Simulation summary

Crystal, Symmetry, Case, Functional, Remark, Result
AlTi2C, "P6_3/mmc, no. 194", Ge interstitial defect, optB86b-vdW on r²SCAN geometries, not checked against measurements, Ge defect formation energy (reference: elemental bulk Ge) 0.14 eV
Al3Nb, "I4/mmm, no. 139", "S interstitial defect, most stable site, S next to 3 Al and 2 Nb, S taken from H2S with release of H2", PBEsol on rescaled r²SCAN geometries, not checked against measurements, heat of solution without zero-point correction 3.61 eV; zero-point-corrected dissolution energy (zero-point term from r²SCAN) 3.55 eV
TiSi2, "Cmcm, no. 63", "B interstitial defect, most stable site, B next to 3 Si and 2 Ti, B taken from B2H6 with release of H2", PBEsol on rescaled r²SCAN geometries, not checked against measurements, heat of solution without zero-point correction 2.35 eV; zero-point-corrected dissolution energy (zero-point term from r²SCAN) 2.05 eV
VSi2, P6222, "Br trapped at a vacancy of V, Br next to 4 V and 8 Si, one Si atom moved from its own site to a site of V, including the vacancy's formation, Br taken from HBr with release of H2, removed V referred to the pure element", r²SCAN+rVV10 on rescaled r²SCAN geometries, not checked against measurements, heat of solution without zero-point correction 7.72 eV; zero-point-corrected dissolution energy (zero-point term from r²SCAN) 7.73 eV